{"formula": "Ge₂Sb₂Se₅", "sg": "Cm", "case": "(010) surface, 11.2 Å thin film", "xc": "PET-MAD-S 1.6 (machine-learned potential)", "surface energy [J/m²]": 0.0}
{"formula": "TiHfSi₂", "sg": "P2₁/m", "case": "(010) surface, 3.7 Å thin film", "xc": "PBEsol", "remark": "doubtful: it includes the strain energy of another functional's geometry", "surface energy [J/m²]": 2.2}
{"formula": "Bi₂O₂Te", "sg": "I4/mmm", "case": "(101) surface, 11.3 Å thin film", "xc": "SevenNet-l3i5 (machine-learned potential)", "surface energy [J/m²]": 0.3}
{"formula": "SnWTe₄", "sg": "Imma", "case": "(110) surface, 5.6 Å thin film", "xc": "PBEsol", "surface energy [J/m²]": 0.2}
{"formula": "Cu₂Y", "sg": "Imma", "case": "(100) surface, 6.4 Å thin film", "xc": "LDA", "remark": "doubtful: it includes the strain energy of another functional's geometry", "surface energy [J/m²]": 1.6}
{"formula": "AuZr₂", "sg": "I4/mmm", "case": "(100) surface, 8.3 Å thin film", "xc": "LDA", "remark": "doubtful: it includes the strain energy of another functional's geometry", "surface energy [J/m²]": 2.1}
{"formula": "MoW", "sg": "Cmmm", "case": "(010) surface, 4.5 Å thin film", "xc": "PBEsol", "remark": "doubtful: it includes the strain energy of another functional's geometry", "surface energy [J/m²]": 3.2}
{"formula": "ZrHfN₂", "sg": "P6̄m2", "case": "(112̄0) surface, 7.9 Å thin film", "xc": "PBE", "remark": "doubtful: it includes the strain energy of another functional's geometry", "surface energy [J/m²]": 2.6}
{"formula": "Sn₄Pt", "sg": "Ccce", "case": "(001) surface, 12.8 Å thin film", "xc": "PBE", "remark": "doubtful: it includes the strain energy of another functional's geometry", "surface energy [J/m²]": 0.6}
{"formula": "dhcp Al", "case": "(0001) surface, 4.7 Å thin film", "xc": "PW91", "surface energy [J/m²]": 0.7, "measured": "Al (Fm-3m): mean surface energy = 1.1 J/m² (300 K, approximate)"}
{"formula": "InLiO", "sg": "P4/mmm", "case": "(110) surface, 10.7 Å film", "xc": "PBEsol", "remark": "doubtful: it includes the strain energy of another functional's geometry", "surface energy [J/m²]": 0.5}
{"formula": "hcp Sr", "sg": "P63/mmc", "case": "(10-10) surface, 14.5 Å film", "xc": "PBE", "remark": "doubtful: it includes the strain energy of another functional's geometry", "surface energy [J/m²]": 0.4}
{"formula": "α-GaN", "case": "(101̄0) surface, 11.2 Å thin film", "xc": "PET-OMat-S (machine-learned potential)", "surface energy [J/m²]": 1.6}
{"formula": "zinc-blende CdO", "case": "(110) surface, 10.8 Å thin film", "xc": "PBEsol", "surface energy [J/m²]": 0.8, "measured": "CdO (Fm-3m): mean surface energy = 0.5 J/m² (rough surface enthalpy from heat of dissolution of powder, heat of solution calorimetry)"}
{"formula": "RuMoP", "sg": "P6̄2m", "case": "(101̄0) surface, 15.7 Å thin film", "xc": "r²SCAN+rVV10", "remark": "doubtful: it includes the strain energy of another functional's geometry", "surface energy [J/m²]": 3.0}
{"formula": "CdMg₅O₆", "sg": "C2/m", "case": "(100) surface, 4.6 Å thin film", "xc": "PBE+D3", "remark": "doubtful: it includes the strain energy of another functional's geometry", "surface energy [J/m²]": 2.9}
{"formula": "WC-type MoN", "case": "(112̄0) surface, 10.0 Å thin film", "xc": "MACE-MPA-0 (machine-learned potential)", "surface energy [J/m²]": 2.1}
{"formula": "Cu₃Co", "sg": "Pmmm", "case": "(110) surface, 8.1 Å thin film", "xc": "BLYP", "remark": "doubtful: it includes the strain energy of another functional's geometry", "surface energy [J/m²]": 1.2}
{"formula": "Li₂LuMg", "sg": "Fm3̄m", "case": "(110) surface, 7.5 Å thin film", "xc": "MACE-MPA-0 (machine-learned potential)", "surface energy [J/m²]": 0.7}
{"formula": "CuNiCoMo", "sg": "I4̄m2", "case": "(100) surface, 7.2 Å thin film", "xc": "AM05", "remark": "doubtful: it includes the strain energy of another functional's geometry", "surface energy [J/m²]": 3.0}
{"formula": "PtPdGeSi", "sg": "Pmn21", "case": "(100) surface, 7.1 Å film", "xc": "LDA", "remark": "doubtful: it includes the strain energy of another functional's geometry", "surface energy [J/m²]": 1.8}
{"formula": "AlIn₂Sb₃", "sg": "P3m1", "case": "(112̄0) surface, 4.5 Å thin film", "xc": "PBE", "remark": "doubtful: it includes the strain energy of another functional's geometry", "surface energy [J/m²]": 0.4}
{"formula": "Heusler AlCo₂V", "case": "(110) surface, 4.0 Å thin film", "xc": "PET-OMat-S (machine-learned potential)", "surface energy [J/m²]": 2.1}
{"formula": "fcc Cu", "case": "(110) surface, 10.1 Å thin film", "xc": "PBE", "remark": "doubtful: it includes the strain energy of another functional's geometry", "surface energy [J/m²]": 1.5, "measured": "Cu (Fm-3m): mean surface energy = 1.65 J/m² (solid-vapor)"}
{"formula": "NiTh", "sg": "Pnma", "case": "(100) surface, 20.8 Å thin film", "xc": "PET-OMat-S (machine-learned potential)", "surface energy [J/m²]": 1.4}
{"formula": "SnAu₃Li₂", "sg": "C2/m", "case": "(010) surface, 8.4 Å thin film", "xc": "SevenNet-0 (machine-learned potential)", "surface energy [J/m²]": 0.5}
{"formula": "epsilon-SnAg₃", "sg": "Pmmn", "case": "(100) surface, 4.9 Å thin film", "xc": "PBE", "surface energy [J/m²]": 0.6}
{"formula": "Al₂ScGa₃N₆", "sg": "P31m", "case": "(101̄0) surface, 9.7 Å thin film", "xc": "MACE-MPA-0+D3(BJ) (machine-learned potential)", "surface energy [J/m²]": 2.2}
{"formula": "PdNiGe₂", "sg": "Pmn2₁", "case": "(100) surface, 7.1 Å thin film", "xc": "PET-OMat-S (machine-learned potential)", "surface energy [J/m²]": 1.1}
{"formula": "GeSi₄C", "sg": "Cm", "case": "(010) surface, 7.2 Å thin film", "xc": "LDA", "remark": "doubtful: it includes the strain energy of another functional's geometry", "surface energy [J/m²]": 1.4}
{"formula": "hcp Y", "case": "(112̄0) surface, 9.0 Å thin film", "xc": "LDA", "surface energy [J/m²]": 1.2}
{"formula": "Re₂Hf", "sg": "P6₃/mmc", "case": "(101̄0) surface, 4.5 Å thin film", "xc": "optB88-vdW", "remark": "doubtful: it includes the strain energy of another functional's geometry", "surface energy [J/m²]": 3.2}